compound, case, theory, remark, Zr-91 spin-dipolar hyperfine constant A_dip (A∥ = A_iso + 2A_dip) [MHz]
monoclinic zirconia, "C–Nb complex (C_O–Nb_Zr), charge -2, spin 1/2, on the O site with 4 Zr at a mean 2.21 Å, about C1 symmetry, nucleus: Zr with 6 O at 2.08 to 2.30 Å and 1 C at 2.15 Å, 3.3 Å from the atom with the most spin", PBEsol on HSE06 geometries, hardly checked against measurements for such a metal; the isotropic part lacks core polarization, 0.37